{"compound": "transition state for the gas-phase ligand-exchange reaction MoO2I2 + TiCl4 → MoO2ClI + TiCl3I", "system": "step 2 of the 2-step singlet mechanism", "method": "ωB97X-D3(BJ)", "Ti-I bond distance (bond that forms during the reaction) [Å]": 2.55, "Ti-I Mayer bond order (bond formed by the reaction)": 1.10}
{"compound": "post-reaction complex of the gas-phase protolysis TiH2I2 + H2 → TiH3I + HI", "system": "singlet state", "method": "ωB97X-D3(BJ)", "r_Ti–I (bond cleaved in the reaction) [Å]": 2.79, "titanium-iodine bond order from Mayer analysis for the bond that the reaction breaks": 0.52, "scissile H–H bond distance [Å]": 3.31, "Mayer bond index of the scissile H–H bond": 0.00, "Ti-H bond distance (bond that forms during the reaction) [Å]": 1.68, "Ti-H Mayer bond order (bond formed by the reaction)": 0.97}